| compound | space group | case | functional | surface energy [J/m²] |
|---|---|---|---|---|
| ZrAuAl2 intermetallic | P4/mmm | (111) surface plane | r²SCAN | 1.7 |